{"compound": "Ga4Te3", "space_group": "Pnnm", "method": "HSE06", "calculated least direct gap [eV]": 0.60, "calculated band gap with spin-orbit coupling [eV]": 0.55, "calculated least direct gap with spin-orbit coupling [eV]": 0.55}
{"compound": "C16H12Cl2OS", "space_group": "P2_1", "method": "HSE06", "calculated least direct gap [eV]": 2.28, "calculated band gap with spin-orbit coupling [eV]": 2.15}
{"compound": "CsPuSnCl6", "space_group": "C2", "method": "HSE06", "calculated least direct gap [eV]": 3.47}
{"compound": "TbY4N5", "space_group": "I4/mmm", "method": "r2SCAN", "remark": "4f levels left out", "calculated least direct gap [eV]": 0.62}
{"compound": "Na2PbTeSe", "space_group": "Cmcm", "method": "HSE06", "calculated least direct gap [eV]": 1.42, "calculated band gap with spin-orbit coupling [eV]": 0.43, "calculated least direct gap with spin-orbit coupling [eV]": 0.97}
{"compound": "SrOsO5", "space_group": "Cc", "method": "HSE06", "calculated least direct gap [eV]": 3.01, "calculated band gap with spin-orbit coupling [eV]": 2.76, "calculated least direct gap with spin-orbit coupling [eV]": 2.88}
{"compound": "trichlorobiphenyl (C12H7Cl3)", "space_group": "Cc", "method": "HSE06", "calculated least direct gap [eV]": 4.36, "calculated band gap with spin-orbit coupling [eV]": 4.04}
{"compound": "FrInO2", "space_group": "I-42d", "method": "HSE06", "calculated least direct gap [eV]": 3.09, "calculated band gap with spin-orbit coupling [eV]": 3.07, "calculated least direct gap with spin-orbit coupling [eV]": 3.07}